We ran r2SCAN+U+rVV10 shifted to the HSE06 gap on AgCrF6 (space group P-1) and found that its refractive index at 589 nm (at 4° from b) is 2.07, its refractive index at 589 nm (at 43° from c) is 2.15 and its refractive index at 589 nm (at 58° from a) is 2.34.

When Hf3FeRu4 (space group P4/mmm) is calculated with r²SCAN, the resistivity times mean free path along worst axis is 22.9 ×10⁻¹⁶ Ω m² and the spin polarisation of current is 4 %.

When monoclinic BiAsO3 (space group P2_1/c) is calculated with HSE, the calculated least direct gap is 4.07 eV, the calculated band gap with spin-orbit coupling is 3.20 eV and the calculated least direct gap with spin-orbit coupling is 3.57 eV.

When tetragonal Al4C2SeS (space group I-4) is calculated with HSE, the calculated band gap is 2.28 eV.

When monoclinic HfPN3 (space group C2/c) is calculated with r²SCAN, the electron mass (at 24° from [101]) is 0.56 m_e, the electron mass (at 11° from [10−1]) is 1.0 m_e and the electron mass (along b) is 2.0 m_e.

We ran r²SCAN on Eu2Re6S11 (space group R-3c) and found that its magnetisation is 0.44 T.

When triclinic C20H20Cl2N2O4 (space group P-1) is calculated with r2SCAN+rVV10, the electrons per atom (filled shells, N 2p) is 3.2, the band centre from the valence band top (filled shells, N 2p) is -7.05 eV, the electrons per atom (filled shells, Cl 3p) is 5.1 and the band centre from the valence band top (filled shells, Cl 3p) is -3.77 eV.

When rhombohedral SrCaAg2Br6 (space group R3) is calculated with r2SCAN+rVV10, the field gradient Vzz (Sr) is 0.64 ×10²¹ V/m², the field gradient's asymmetry (Sr) is 0.00, the quadrupole coupling size (Sr) is 4.70 MHz, the highest NQR line (Sr) is 0.784 MHz, the field gradient Vzz (Ca) is 0.078 ×10²¹ V/m² and the field gradient's asymmetry (Ca) is 0.00.

We ran r2SCAN+rVV10 on cubic Sr3ZnN (space group Pm-3m) and found that its elastic constant (C11) is 86.9 GPa, its elastic constant (C12) is 17.5 GPa and its elastic constant (C44) is 32.2 GPa.

We ran r²SCAN on orthorhombic KPbRhO4 (space group Imma) and found that its mean Bader charge (K) is 0.84 e, its mean Bader charge (Pb) is 1.76 e, its mean Bader charge (Rh) is 1.49 e and its mean Bader charge (O) is -1.02 e.

When orthorhombic SrZn5Ga7 (space group Imm2) is calculated with r²SCAN, the field gradient Vzz (Sr) is 0.72 ×10²¹ V/m², the field gradient's asymmetry (Sr) is 0.26, the quadrupole coupling size (Sr) is 5.34 MHz and the highest NQR line (Sr) is 0.884 MHz.

When tetragonal MgFeTiO4 (space group P4_1) is calculated with r2SCAN+U, the field gradient Vzz (Mg) is 0.40 ×10²¹ V/m², the field gradient's asymmetry (Mg) is 0.25, the quadrupole coupling size (Mg) is 1.92 MHz, the highest NQR line (Mg) is 0.568 MHz, the field gradient Vzz (Fe) is 14.8 ×10²¹ V/m² and the field gradient's asymmetry (Fe) is 0.20.

When monoclinic MgFeGa4O8 (space group Cm) is calculated with r2SCAN+U, the bulk over shear modulus is 3.42, the longitudinal sound speed is 6.88 km/s, the transverse sound speed is 3.15 km/s, the mean sound speed is 3.55 km/s, the Debye temperature is 484 K and the minimum lattice thermal conductivity is 1.5 W/(m K).

We ran r²SCAN on cubic Dy4NiGa12 (space group Im-3m) and found that its interband ε2 (3 eV) is 18 and its interband ε2 (5 eV) is 7.3.

We ran r2SCAN+U on Ca3Fe2W2O12 (space group Pm) and found that its distance to the next valence band of its spin is 0.00 eV.

We ran HSE on BaCu(SO4)2 (space group P-1) and found that its sizes of the largest moments within atomic spheres (Cu) is 0.81 μB.